Calculated properties

Crystal & Symmetry & Theory & Mean Bader basin volume (Y) [Å³] & Mean Bader basin volume (Ge) [Å³] & Mean Bader basin volume (O) [Å³] \\
\hline
orthorhombic Y3GeO2 & #71 & r²SCAN & 15.1 & 30.4 & 15.2 \\